Computed values

compound & space group & case & functional & remark & result \\
\hline
α-quartz SiO2 & P3221 & Be on Si's site, net spin 0 μB at charge 0 and 1 μB at charge -1 & HSE06 + one-dimensional multiphonon theory & the spin is unsure; a lower electronic state was found; one vibration describes it poorly; from an extrapolated curve; such values missed their lab check badly, and real capture can be far faster & direct multiphonon electron capture cross-section at room temperature, charge state 0 5.2e-18 cm²; direct multiphonon electron capture cross-section at 150 K, charge state 0 5.6e-18 cm²; direct multiphonon electron capture cross-section at 450 K, charge state 0 5e-18 cm²; nonradiative electron capture coefficient at room temperature, direct multiphonon emission, for a center initially in charge state 0 8.6e-11 cm³/s; E$_a$ of the electron capture cross section around 300 K, defect initially in charge state 0 0.00 eV \\
baddeleyite-type hafnium oxide & - & Nb-for-Hf substitution adjacent to a missing O atom (NbHf–VO), O site, CN = 3 (Hf), d$_{avg}$ = 2.08 Å, M = 0 μB (q = +3), 1 μB (q = +2) & HSE06 + one-dimensional multiphonon theory & the pair isn't bound at some charges; from an extrapolated curve; other routes probably dominate; such values missed their lab check badly, and real capture can be far faster & direct multiphonon electron capture cross-section at room temperature, charge state +3 1.8e-19 cm²; direct multiphonon electron capture cross-section at 150 K, charge state +3 4.4e-20 cm²; direct multiphonon electron capture cross-section at 450 K, charge state +3 1e-18 cm²; nonradiative electron capture coefficient at room temperature, direct multiphonon emission, for a center initially in charge state +3 1.7e-12 cm³/s; E$_a$ of the electron capture cross section around 300 K, defect initially in charge state +3 0.09 eV \\
diamond cubic Si & Fd-3m & B on Si's site next to interstitial Ni, net spin 1 μB at charge 0 and 0 μB at charge -1 & HSE06 + one-dimensional multiphonon theory & from an extrapolated curve; other routes probably dominate; such values missed their lab check badly, and real capture can be far faster & direct multiphonon hole capture cross-section at room temperature, charge state -1 1.4e-16 cm²; direct multiphonon hole capture cross-section at 150 K, charge state -1 1e-17 cm²; direct multiphonon hole capture cross-section at 450 K, charge state -1 6.2e-16 cm²; C$_p$ (300 K, direct multiphonon capture, defect charge q = -1 before capture) 2.2e-09 cm³/s; local Arrhenius activation energy of the cross-section for capturing a hole at charge -1, near 300 K 0.10 eV \\
β-silicon nitride & - & Y-for-Si substitution (YSi), net magnetization 1 μB (q = 0), 0 μB (q = -1) & DD-r2SCAN + one-dimensional multiphonon theory with HSE06 coupling & from an extrapolated curve; near or past the s-wave limit, so it only shows fast capture; such values missed their lab check badly, and real capture can be far faster & direct multiphonon hole capture cross-section at room temperature, charge state -1 3.5e-14 cm² \\